DFT results

## amorphous SiO2 with 4.1 OH per 100 Å² of surface, reaction O-H* + Hf(MeCp)2Me2 → O-Hf(MeCp)2Me* + CH4 (Hf(MeCp)2Me2 = dimethylbis(methylcyclopentadienyl)hafnium) at a full inhibitor layer of (dimethylamino)trimethylsilane (bound by SiMe3(NMe2) + H* → SiC3H9* + C2H7N; 2.8 per nm²), less one molecule per cell,, 1.45 nm² cell
ωB97M-V//r2SCAN+rVV10 results
remark: not checked against measurements; one patch of a glass that a learned potential made; the slab has a lower form
saddle-point energy relative to the isolated reactants: 0.29 eV
activation barrier relative to the adsorbed state: 1.23 eV
TS energy on the inhibited surface relative to that on the uninhibited surface, each at its best site: 0.75 eV
reaction energy before product desorption, relative to the separated reactants: -1.60 eV
reaction energy from the separated reactants to the separated products: -2.05 eV

## amorphous HfO2 with 6.7 OH per 100 Å² of surface, reaction O-H* + MoO2Cl2 → O-MoO2Cl* + HCl at a full inhibitor layer of trimethoxy(propyl)silane (bound by Si(nPr)(OMe)3 + H* → SiC5H13O2* + CH4O; 2.5 per nm²), less one molecule per cell,, 1.19 nm² cell
HSE06-D3(BJ)//r2SCAN+rVV10 results
remark: not checked against measurements; an unconfirmed saddle; one patch of a glass that a learned potential made
saddle-point energy relative to the isolated reactants: -0.83 eV
activation barrier relative to the adsorbed state: 0.82 eV
TS energy on the inhibited surface relative to that on the uninhibited surface, each at its best site: 0.33 eV

## bare Ru(0001) surface, reaction HfCl4 → HfCl3* + Cl* at a full inhibitor layer of trimethoxy(propyl)silane (bound by Si(nPr)(OMe)3 → SiC6H15O3* + ½ H2; 1.9 per nm²), 1.57 nm² cell
rev-vdW-DF2//r2SCAN+rVV10 results
remark: not checked against measurements; from a constrained structure, not a true saddle; the inhibitors move aside, over an unknown barrier; the top may be a constrained point on the way into the layer
saddle-point energy relative to the isolated reactants: 0.03 eV
TS energy on the inhibited surface relative to that on the uninhibited surface, each at its best site: 2.35 eV

## amorphous Al2O3 with 7.2 OH per nm², reaction InCp → In* + C5H5* (InCp = (cyclopentadienyl)indium), 1.11 nm² cell
r2SCAN+rVV10 results
remark: this method missed its lab check on barriers; a higher saddle may lie on the way; one patch of a glass that a learned potential made; other bonds change too; the slab has a lower form
saddle-point energy relative to the isolated reactants: -0.08 eV

## bare Mo(110) surface, reaction MoO2(acac)2 → MoO(acac)2* + O* (MoO2(acac)2 = bis(acetylacetonato)dioxomolybdenum) at a full inhibitor layer of acetylacetone (enol) (bound by Hacac → C5H7O2* + ½ H2; 3.3 per nm²), 1.54 nm² cell
optB88-vdW//r2SCAN+rVV10 results
remark: not checked against measurements; from a constrained structure, not a true saddle; the inhibitors move aside, over an unknown barrier; the top may be a constrained point on the way into the layer
saddle-point energy relative to the isolated reactants: 0.15 eV
TS energy on the inhibited surface relative to that on the uninhibited surface, each at its best site: 5.82 eV

## bare Cu(111) surface, reaction [C5H4N]* + Hf(NEtMe)4 → NEtMe* + [C5H4N]Hf(NEtMe)3* (Hf(NEtMe)4 = tetrakis(ethylmethylamido)hafnium) at a full inhibitor layer of pyridine (bound by pyridine → C5H4N* + ½ H2; 4.7 per nm²), 1.48 nm² cell
optB88-vdW//r2SCAN+rVV10 results
remark: not checked against measurements; a surface atom is drawn up, over an unknown barrier; from a constrained structure, not a true saddle
saddle-point energy relative to the isolated reactants: 2.63 eV
activation barrier relative to the adsorbed state: 3.58 eV

## amorphous Si3N4 with 4.3×10¹⁴ cm⁻² NH2 and 4.3×10¹⁴ cm⁻² NH, reaction [C5H7O2]* + Hf(MeCp)2Me(OMe) → Me* + [C5H7O2]Hf(MeCp)2(OMe) (Hf(MeCp)2Me(OMe) = methoxo(methyl)bis(methylcyclopentadienyl)hafnium) at a full inhibitor layer of acetylacetone (enol) (bound by Hacac + NH2* → C5H7O2* + NH3; 3.4 per nm²), 1.16 nm² cell
r2SCAN+rVV10 results
remark: not checked against measurements; from a constrained structure, not a true saddle; its edge-sharing tetrahedra may be unusually reactive; one patch of a glass that a learned potential made; the slab has a lower form
saddle-point energy relative to the isolated reactants: 5.14 eV
activation barrier relative to the adsorbed state: 5.94 eV

## bare W(110) surface, reaction [C5H14NSi]* + TaCl5 → Cl* + [C5H14NSi]TaCl4* at a full inhibitor layer of (dimethylamino)trimethylsilane (bound by SiMe3(NMe2) → SiC5H14N* + ½ H2; 2.0 per nm²), 1.48 nm² cell
optB88-vdW//r2SCAN+rVV10 results
remark: not checked against measurements; an unconfirmed saddle; its electronic state is in doubt
saddle-point energy relative to the isolated reactants: -0.01 eV
activation barrier relative to the adsorbed state: 0.82 eV